Calculated properties

At the DFT-r2SCAN level, Y2Sc2CBi2 (I4/mmm) shows a ρλ along the worst axis of 27.2 ×10⁻¹⁶ Ω m² and a spin polarization of the current of 36 %.
At the DFT-r2SCAN level, Cr2CoIr5 (Amm2) shows a ρλ along the worst axis of 10.5 ×10⁻¹⁶ Ω m² and a spin polarization of the current of 53 %.
At the DFT-r2SCAN level, Li3Ce3MnSe8 (R-3m) shows a ρλ along the worst axis of 117 ×10⁻¹⁶ Ω m² and a spin polarization of the current of 100 %.
According to DFT-r2SCAN, Rh2PtAl (Cmmm) has a ρλ along the worst axis of 8.76 ×10⁻¹⁶ Ω m².
According to DFT-r2SCAN, V3Fe4Al (Pmmm) has a ρλ along the worst axis of 14.3 ×10⁻¹⁶ Ω m² and a spin polarization of the current of 31 %.
At the DFT-r2SCAN level, Ti5Sb3 (P6_3/mcm) shows a ρλ along the worst axis of 39.0 ×10⁻¹⁶ Ω m² and a spin polarization of the current of -35 %.
According to DFT-r2SCAN, Eu2RhIrSn4 (Amm2) has a ρλ along the worst axis of 27.7 ×10⁻¹⁶ Ω m² and a spin polarization of the current of -34 %.
According to DFT-r2SCAN, YSn2 (Cmcm) has a ρλ along the worst axis of 21.9 ×10⁻¹⁶ Ω m².
According to DFT-r2SCAN, FeCo4Al (C2/m) has a ρλ along the worst axis of 13.2 ×10⁻¹⁶ Ω m² and a spin polarization of the current of 76 %.
According to DFT-r2SCAN, ScHfFeRu (P4mm) has a ρλ along the worst axis of 91.3 ×10⁻¹⁶ Ω m².
At the DFT-r2SCAN level, Nb12RhPt3 (Pmmm) shows a ρλ along the worst axis of 21.0 ×10⁻¹⁶ Ω m².
At the DFT-r2SCAN level, TiFeCo2Ir2Al2 (P-4m2) shows a ρλ along the worst axis of 55.8 ×10⁻¹⁶ Ω m² and a spin polarization of the current of 100 %.
At the DFT-r2SCAN level, Zr3NbFe4 (P4/mmm) shows a ρλ along the worst axis of 20.2 ×10⁻¹⁶ Ω m².
According to DFT-r2SCAN, Sr2Au5Si3 (Ibam) has a ρλ along the worst axis of 29.4 ×10⁻¹⁶ Ω m².
According to DFT-r2SCAN, Hf6ZnAs2 (P-62m) has a ρλ along the worst axis of 58.1 ×10⁻¹⁶ Ω m².
According to DFT-r2SCAN, La4Cu3Si (Pmm2) has a ρλ along the worst axis of 167 ×10⁻¹⁶ Ω m².